DFT results

B6 Rb1 in Pm-3m, cubic was studied in r2SCAN meta-GGA, where its mass per unit volume equals 3.22 g/cm^3, its formation energy with respect to competing phases equals -9 meV/atom, its crystal binding energy relative to isolated atoms equals 5.42 eV atom⁻¹ and its DOS at E_F equals 0.19 per eV per atom.
Within vdW-DF3-opt2, 1T-TiTe2 is found to have a mass per unit volume of 6.38 g/cm^3, a formation energy with respect to competing phases of -28 meV/atom and a DOS at E_F of 0.51 per eV per atom. Experiment gives it a density of 6.24 g/cm³.
Ag2 As1 Cu1 S4 in I-42m, tetragonal was studied in r2SCAN meta-GGA, where its mass per unit volume equals 4.78 g/cm^3 and its crystal binding energy relative to isolated atoms equals 3.20 eV atom⁻¹.
C1 S1 Ti3 in Cmcm, orthorhombic was studied in r2SCAN meta-GGA, where its mass per unit volume equals 4.83 g/cm^3, its formation energy with respect to competing phases equals -5 meV/atom, its crystal binding energy relative to isolated atoms equals 6.09 eV atom⁻¹ and its DOS at E_F equals 0.43 per eV per atom.
Within r2SCAN meta-GGA, BaSe2O5 in P21/c is found to have a mass per unit volume of 4.74 g/cm^3, a formation energy with respect to competing phases of -35 meV/atom and a crystal binding energy relative to isolated atoms of 4.25 eV atom⁻¹.
Within r2SCAN+rVV10, Mg2 Sb2 Sr1 in P-3m1, trigonal is found to have a mass per unit volume of 4.20 g/cm^3, a formation energy with respect to competing phases of -121 meV/atom and a crystal binding energy relative to isolated atoms of 3.17 eV atom⁻¹. Experimentally, Mg2 Sb2 Sr1 (P-3m1) has a density of 4.2 g/cm³ (Al2CaSi2 type, X-ray density).
Ba2 O7 Ru2 in Ima2, orthorhombic was studied in r2SCAN meta-GGA, where its mass per unit volume equals 6.31 g/cm^3, its formation energy with respect to competing phases equals 91 meV/atom and its crystal binding energy relative to isolated atoms equals 5.18 eV atom⁻¹.
Within r2SCAN meta-GGA, Ga2 Mn3 O8 in C2/m, monoclinic is found to have a mass per unit volume of 5.22 g/cm^3, a formation energy with respect to competing phases of 80 meV/atom and a crystal binding energy relative to isolated atoms of 4.92 eV atom⁻¹.
cubic BaSnO3 in Pm-3m, cubic (non-spin-polarized) was studied in r2SCAN meta-GGA, where its mass per unit volume equals 7.16 g/cm^3 and its crystal binding energy relative to isolated atoms equals 5.23 eV atom⁻¹. Experiment gives BaSnO3 (Pm-3m) a density of 7.23 g/cm³ (calculated from lattice parameter).
NdSb in Fm-3m was studied in r2SCAN+rVV10, where its mass per unit volume equals 6.84 g/cm^3 and its DOS at E_F equals 0.115 per eV per atom.
Fe1 O6 Sb2 in P4_2/mnm, tetragonal was studied in r2SCAN meta-GGA, where its mass per unit volume equals 6.36 g/cm^3, its formation energy with respect to competing phases equals 16 meV/atom, its crystal binding energy relative to isolated atoms equals 4.53 eV atom⁻¹ and its DOS at E_F equals 0.18 per eV per atom.
Si1 W1 in P2_13, cubic was studied in r2SCAN meta-GGA, where its mass per unit volume equals 12.26 g/cm^3, its formation energy with respect to competing phases equals 78 meV/atom, its crystal binding energy relative to isolated atoms equals 6.48 eV atom⁻¹ and its DOS at E_F equals 0.52 per eV per atom.
Zr3V3C in Fd-3m was studied in r2SCAN meta-GGA, where its mass per unit volume equals 6.26 g/cm^3, its formation energy with respect to competing phases equals 87 meV/atom, its crystal binding energy relative to isolated atoms equals 5.76 eV atom⁻¹ and its DOS at E_F equals 0.82 per eV per atom.
Li1 O6 Sb1 Te1 in P-31c, trigonal was studied in r2SCAN meta-GGA, where its mass per unit volume equals 5.32 g/cm^3, its formation energy with respect to competing phases equals 0 meV/atom and its crystal binding energy relative to isolated atoms equals 4.05 eV atom⁻¹.
CdGeO3 ilmenite was studied in r2SCAN meta-GGA, where its mass per unit volume equals 6.83 g/cm^3, its formation energy with respect to competing phases equals 12 meV/atom and its crystal binding energy relative to isolated atoms equals 4.33 eV atom⁻¹. When CdGeO3 (diopside type, C2/c) is measured, the density is 5.7 g/cm³ (direct density measurement).
Cu1 O6 V2 in P-1, triclinic was studied in r2SCAN meta-GGA, where its mass per unit volume equals 3.93 g/cm^3, its formation energy with respect to competing phases equals -5 meV/atom and its crystal binding energy relative to isolated atoms equals 5.49 eV atom⁻¹.